DFT results

Within r2SCAN, a neutral Ga-on-Sb antisite (GaSb) (site 4 of 6) in InGaAl4Sb6 (Pm) (48-atom cell) is found to have an avg. 1NN radial relaxation around the defect (+ outward, − inward) of -0.152 Å and a displacement d_max of the most displaced host atom of 0.194 Å.